crystal	symmetry	case	method	remark	result
TaCuGe2 (tantalum copper germanide)	No. 129	neutral vacant tantalum site, cell size N_atoms = 32	PBEsol	-	DOS near E_F (about ±0.4 eV) 0.271 states/eV per atom
TaSe2	R-3m	sheet, 1 layer	rVV10	-	E_form -0.6 eV atom⁻¹
Y3PtAl3Ge2	P-62m	(10-10) surface, 6.0 Å film	PBEsol	-	DOS near E_F (about ±0.2 eV) 0.341 states/eV per atom
CaMgPO4F	C2/c	neutral F vacancy, 32-atom cell	rVV10	-	net spin magnetization integrated over the cell 1 Bohr magnetons; max. atomic spin moment m_s 0.061 Bohr magnetons
AsSbSe2U2	No. 11	-	r2SCAN	-	V/N 25 Å^3/atom
Hf2S4Se2Zr	-	nanosheet	r2SCAN	-	conduction band minimum below the vacuum level 5.0 eV
Mn2Zn5Ga	Pbam	neutral Mn vacancy, 32-atom cell	r2SCAN	-	DOS near E_F (about ±0.4 eV) 0.389 states/eV per atom; near-E_F spin polarization -32.96 %; net spin magnetization integrated over the cell 22.09 Bohr magnetons; max. atomic spin moment m_s 3.587 Bohr magnetons
Mg2Y3CrS8 (magnesium yttrium chromium sulfide)	No. 166	neutral vacant magnesium site, cell size N_atoms = 28	HSE06	-	computed widest band gap in the vicinity of the Fermi level 1.238 eV; computed occupied-unoccupied gap 0.000 eV; net spin magnetization integrated over the cell 4 Bohr magnetons; max. atomic spin moment m_s 3.062 Bohr magnetons
ZrPdAg	P63/mmc	neutral Pd-on-Zr antisite, 36-atom cell, from the pure elements	r2SCAN+SOC	doubtful: it includes the strain energy of another functional's geometry	formation energy E_f 1.1 eV
Sc8PdCu2	C2/m	neutral Cu vacancy, 33-atom cell	r2SCAN+D3(BJ)-ATM	-	DOS near E_F (about ±0.4 eV) 0.932 states/eV per atom
SrMg2PtSi (strontium magnesium platinum silicide)	No. 107	-	PBEsol	-	computed bandgap energy 0.0 eV
AgSTeY	No. 4	-	MACE-MPA-0+D3(BJ) (machine-learned potential)	-	V/N 25 Å^3/atom
Pd-Ag-Bi compound Pd6AgBi	No. 123	-	WC	-	DOS near E_F (about ±0.4 eV) 0.782 states/eV per atom
V-Rh-Ga compound VRh2Ga	No. 123	-	HSE06	-	DOS near E_F (about ±0.2 eV) 0.492 states/eV per atom; average Fermi velocity 5.961 10⁵ m/s
BaGa2Se4 (barium gallium selenide)	No. 66	-	mBEEF	-	computed widest band gap in the vicinity of the Fermi level 2.426 eV; computed occupied-unoccupied gap 2.426 eV
InGa5Al2N8	P3m1	neutral Cu interstitial, 48-atom cell	LDA	doubtful	net spin magnetization integrated over the cell 0.000 Bohr magnetons; max. atomic spin moment m_s 0.000 Bohr magnetons
Rh4MnNiSe12 (rhodium manganese nickel selenide)	No. 2	-	HLE17	doubtful	magnetic moment 0.1 Bohr magnetons per atom
TaIrCo	P63/mmc	(10-10) surface, 11.0 Å film	vdW-DF-cx	-	DOS near E_F (about ±0.2 eV) 0.740 states/eV per atom
Co3Al	Fm-3m	-	PBEsol	-	unit cell dimension a 5.599 Å; density 7.710 g cm⁻³; mean nearest-neighbour (NN) spacing 2.425 Å; closest atom–atom distance 2.425 Å
VSe2	-	I substituting for Se in a sheet, 12.5% I	HISS	doubtful	conduction band minimum below the vacuum level 5.0 eV
Bi2Ge3Te6	No. 1	aluminum substituting for germanium (site 3 of 3), on 1 of 9 sublattice sites	r2SCAN+rVV10	-	DOS near E_F (about ±0.4 eV) 0.182 states/eV per atom
AsGa3NSb	No. 44	-	HSE06	doubtful: it includes the strain energy of another functional's geometry	E_form 0.0 eV atom⁻¹
K3Na2I5	Immm	(100) surface, 9.5 Å film	LDA	-	conduction band minimum below the vacuum level 2.6 eV
Cs2UO4 (cesium uranium oxide)	No. 139	(100) slab, 8.7 Å thick film	HSE06	-	mean nearest-neighbour (NN) spacing 2.308 Å; distance between the top and bottom atomic planes of the slab 6.851 Å; closest atom–atom distance 1.847 Å